Computed values

| crystal | symmetry | case | functional | result |
|---|---|---|---|---|
| Si3N | P6322, no. 182 | - | HSE | density of states within about 0.2 eV of the Fermi level 0.361 states/eV per atom |
| WHf4 | I4/m, no. 87 | - | r2SCAN+SOC | density of states within about 0.2 eV of the Fermi level 1.180 states/eV per atom |
| Sn2HfO6 | Cm, no. 8 | - | HSE | theoretical smallest direct gap 3.948 eV |
| Al2NaS3I | Cm, no. 8 | -2.25% biaxial strain in the (001) plane, other dimensions held | r²SCAN | static dielectric constant 6.4 |